Within HSE06, HfTi₃O₈ (space group C2/m) (ε_biax = +1.2% in the (001) plane) is found to have a computed direct band gap of 3.348 eV. A sheet of NbOSe was studied in PET-OMat-S (machine-learned potential), where its average in-plane Young's modulus of the sheet equals 101.0 N/m. Within rev-vdW-DF2, Mn₄SeTe₃ (space group P4mm) (ε_biax = -1% in the (001) plane) is found to have a computed direct band gap of 0.478 eV. Within r²SCAN, tetragonal strontium magnesium tungstate (ε_biax = -3% in the (001) plane, all other strains zero) (remark: doubtful) is found to have a hole eff. mass (directional harmonic avg.) of 2.059 m_e. Within LDA, Fe₃Co₃Pt₂ (space group Pmmm) is found to have an average DOS within approximately ±0.2 eV of the Fermi level of 1.230 states/eV per atom, a spin polarization P close to the Fermi level of -25.74 % and a largest atomic spin magnetic moment of 2.531 Bohr magnetons. Within LDA, Ta₂NbSi₆ (space group C222) is found to have an average DOS within approximately ±0.2 eV of the Fermi level of 0.345 states/eV per atom. HfZr₃O₈ (space group C222) was studied in LDA, where its electron band mass equals 0.59 m_e. Within LDA, LiYCu₄ (space group F4̄3m) is found to have an E_form of -0.18 eV/atom. Within LDA, Ag2PbGeO4 (space group P-3m1) (at 2 GPa) is found to have a length of lattice vector a of 3.220 Å, a lattice parameter c of 12.70 Å, a mass per unit volume of 8.151 g cm⁻³, an average nearest-neighbor distance of 2.061 Å, a shortest Ge nearest-neighbour distance of 2.080 Å and a maximum distance from Ge to its first-shell neighbors of 2.080 Å. BaCo₉P₅ (space group P6₃/mmc) was studied in PBE, where its length of lattice vector a equals 6.692 Å and its lattice parameter c equals 9.993 Å. Within GFN1-xTB (tight binding), SnGe (space group P6₃mc) (ε_biax = +1.2% in the (112̄0) plane) is found to have a lowest zone-center optical phonon frequency (negative if imaginary) of 30.11 1/cm. Within PBEsol, PbSi3C4 (space group P3m1) is found to have a computed direct band gap of 1.208 eV. Within PBE, Pb2FeTaO6 (space group Pmm2) (+2% biaxial strain in the (010) plane) (remark: not the ground state) is found to have a volume per atom of 13.7 Å³ per atom. Within PBE, VPd₂Pb (space group Fm3̄m) (same cell size and shape as VNi₂Pb) is found to have a computed bandgap of 0.00 eV. TaTi₂RuSi₄ (space group Pmmm) was studied in PBE, where its computed bandgap equals 0.00 eV. Within SevenNet-0+D3(BJ) (machine-learned potential), Sc₂Cd₃SnO₈ (space group Cm) is found to have an E_form of -2.05 eV/atom.